HSE run on hexagonal La2O3 (P-3m1), Al on La's site, charge +1, spin 1/2, about Cs symmetry, nucleus: La with 7 O at 2.34 to 2.80 Å, 2.8 Å from the atom with the most spin, mean of 2 alike (remark: the isotropic part lacks core polarization) finished: ¹³⁹La isotropic hyperfine coupling constant = -10.7 MHz, ¹³⁹La dipolar hyperfine term A_dip (A∥ = A_iso + 2A_dip) = -1.01 MHz